Calculated properties

Task: estimate the HSE06 + transition-state theory with a kT/h prefactor result for a regular O atom near the interface of HfO2/SiO2 on Si(001) (1.0 Å into the amorphous SiO2 from interface 1, the upper (001) face of Si against SiO2, total charge +1, reaction: H in a bond of the channel → H on the interface's O) (remark: one path at one site in one model; the reactants have a lower arrangement; not checked against measurements).
Answer: lg(k_f/s⁻¹), ZPE-corrected, at 125 °C -1.9 and lg(k_f/s⁻¹), ZPE-corrected, at 400 °C 4.4

Task: estimate the LAK on r2SCAN geometries result for an O atom (bonded to 1 In, 1 Ga and 1 Zn; 2.72 Å from the defect) at an O vacancy holding one H (charge -1; as H on metal; the missing O was bonded to 2 Ga and 1 Zn; nearest metals Zn at 1.6 Å, Ga at 1.8 Å, Ga at 1.9 Å, Zn at 3.2 Å and In at 3.3 Å) in InGaZnO4 (amorphous) (remark: such values missed their lab check; a learned potential made the glass; it may ionize in a larger cell; metals trap two of the electrons, and in HSE06 such forms are almost never as stable as charge +1).
Answer: NQCC C_Q for ¹⁷O 3.82 MHz